At the r²SCAN level, an H atom (of a hydroxyl; nearest O at 0.969 and 2.25 Å; its O has In at 2.16 Å (which has 6 O), In at 2.25 Å (6 O), Zn at 2.26 Å (5 O), Zn at 2.45 Å (5 O)) at interstitial H (charge +1; as a hydroxyl; nearest metals In at 2.5 Å, Zn at 2.5 Å, Zn at 2.7 Å, Zn at 2.7 Å and In at 2.7 Å) in amorphous InGaZnO4 (cooled at 270 K/ps) (remark: such values missed their lab check, which had only other elements; a learned potential made the glass) shows a C_Q (e²qQ/h) of ²H of 0.288 MHz and an asymmetry parameter of the nuclear quadrupole interaction of 0.03.